First-principles data

formula, symmetry, functional, remark, formation energy referenced to the I4/mmm phases of Ti₂Cu and Ti₂Cd [meV/atom]
Ti₈CdCu₃, "C2/m, #12", DFT (r2SCAN), doubtful: the cell and its end members may not have kept one structure, 39.41
Ti4CdCu, Cmmm, DFT (PBEsol), doubtful: the cell and its end members may not have kept one structure, 51.63